Calculated properties

Task: estimate the LAK on r²SCAN geometries result for a Ga atom (bonded to 4 O at 1.82 to 1.87 Å) (the higher in coupling of 2 such) in a-InGaZnO4 at a low density of 5.24 g/cm³ (defect-free, melt-quenched sample 6) (remark: such values missed their lab check; a learned potential made the glass).
Answer: quadrupole coupling C_Q of ⁷¹Ga 15.8 MHz

Q: What does LAK on r²SCAN geometries give for a Ga atom (bonded to 4 O; 3.59 Å from the defect) at interstitial H (charge -1; as H on metal; nearest metals In at 1.8 Å, Zn at 2.0 Å, In at 2.8 Å, Ga at 2.9 Å and Zn at 3.2 Å) in amorphous In-Ga-Zn oxide (In:Ga:Zn = 1:3:2) (remark: such values missed their lab check; a learned potential made the glass; usually not the lowest form at this charge)?
A: The quadrupole coupling C_Q of ⁷¹Ga is 9.4 MHz.